Computed values

Crystal; System; Functional; Remark; X-ray absorption cross-section σ at O K-edge peak 1 of 3 [Mb]; σ_abs at O K-edge peak 2 of 3 [Mb]; O K-edge absorption cross section at the 3rd of 3 peaks [Mb]
amorphous InGaZnO4 (cooled at 270 K/ps); "O atom (neighbours Ga at 1.83 Å (which has 4 O), Zn at 2.07 Å (4 O), Zn at 2.07 Å (3 O), In at 2.14 Å (6 O); 3.06 Å from the defect) at an O vacancy (charge +2; the missing O was bonded to 1 In, 1 Ga and 1 Zn; nearest metals Zn at 2.1 Å, In at 2.5 Å, Ga at 3.0 Å, Ga at 3.1 Å and Ga at 3.5 Å), 1 eV broadening, energy scale calibrated to ZnO's measured peak"; r²SCAN with a full core hole; "not checked against measurements; a learned potential made the glass"; 1.10; 1.06; 0.60